{"compound": "NbAgRu", "space_group": "P6_3/mmc", "method": "GGA-PBEsol", "lowest optical phonon at the zone centre (negative if imaginary) [cm⁻¹]": -64.51}
{"compound": "InAl3P2Sb2", "space_group": "Cm", "system": "same cell size and shape as GaAl3P2Sb2", "method": "r²SCAN", "lowest optical phonon at the zone centre (negative if imaginary) [cm⁻¹]": 51.01}